First-principles data

Task: estimate the rev-vdW-DF2 result for substitutional Rh at a top-layer Si site of the Si-terminated C54-TiSi<sub>2</sub>(111) surface (axes a < b < c) (remark: the clean surface is partly reconstructed).
Answer: vertical offset of Rh above the highest atoms of the clean substrate -0.13 Å, shift of Rh from its lattice site 0.22 Å, distance between Rh and the closest Si atom 2.28 Å, distance between Rh and the closest Ti atom 2.55 Å, Bader charge on Rh -1.17 e and maximum host-atom displacement 0.25 Å

Q: What does rev-vdW-DF2 give for substitutional Rh at a top-layer Si site of the Si-terminated CoSi<sub>2</sub>(111) surface (Rh relaxes off the site)?
A: The vertical offset of Rh above the highest atoms of the clean substrate is -2.13 Å, the shift of Rh from its lattice site is 2.13 Å, the distance between Rh and the closest Si atom is 2.45 Å, the distance between Rh and the closest Co atom is 2.60 Å, the Bader charge on Rh is -0.75 e and the maximum host-atom displacement is 0.38 Å.